oxidation of the Si–H bond in the SiGe cluster model SiH(GeH$_3$)(OH)–H by HO$_2$⁻ in water, 3 more waters included explicitly, 1 mol dm⁻³ etchant, oxidation proceeds stepwise by ωB97M-V/C-PCM//B3LYP-D4 (remark: this method missed its lab check; probably too high, as this functional overestimates saddles with a long O-O bond) => ΔG‡(25 °C, largest rise from reactants or any earlier minimum) 60.0 kJ/mol, log10(k$_{Eyring}$/s⁻¹) per bond at 25 °C with 1 mol/L etchant 2.3
the aqueous oxidation of the In-Sb bond of InCl2(H2O)-SbH2 (a cluster model of InSb) by H2O2, 3 further explicit waters, etchant at 1 mol/L, a second alternative to the lowest path found, multistep oxidation by r2SCAN-D4/SMD//B3LYP-D4 (remark: this method missed its lab check; rough, as a constrained structure stands in for a saddle; a closed shell was kept, though an open one is lower; the metal has fewer neighbors than in many solids, so may react far more easily than its film; the metal may hold too few waters; ωB97M-V's barriers on metals are below measured ones) => ΔG‡(25 °C, largest rise from reactants or any earlier minimum) 53.1 kJ/mol